formula & case & method & remark & result \\
\hline
α-quartz SiO2(10-10) at 7.6 vicinal silanol groups/nm² & etch step (*O)2SiF2 + HF(g) + HF(g) → (*O)SiF3 + *OH + HF(g) (HF breaking the Si-O back bond, with a second HF as the proton's relay; once the site has reacted with 1 HF), 1.31 nm² supercell & rev-vdW-DF2//r²SCAN+rVV10 & not checked against measurements & E_coads (both molecules before reaction, negative when bound) -1.26 eV; energy of the separated products relative to the separated reactants 0.07 eV; energy of the separated products relative to the separated reactants for the best site found -0.56 eV; energy of reaction from infinitely separated reactants to surface-bound products prior to desorption -0.18 eV \\
NH2/OH/NH-terminated a-Si2N2O (1.7, 3.4 and 3.4 groups/nm², respectively) & etch step (*N)(*O)2Si(NH2) + HF(g) + HF(g) → (*N)(*O)SiF(NH2) + *OH + HF(g) (HF breaking the Si-O back bond, with a second HF as the proton's relay), Si site with initial bond lengths Si-O 1.63, 1.64 Å and Si-N 1.71, 1.72 Å, breaking the 1.63 Å bond, 1.18 nm² cell & r²SCAN+rVV10 & not checked against measurements; one patch of a glass that a learned potential made; one site of one small amorphous model; the surface is metastable, as it has a lower form & E_coads (both molecules before reaction, negative when bound) -1.82 eV; energy of the separated products relative to the separated reactants for the best site found -0.65 eV \\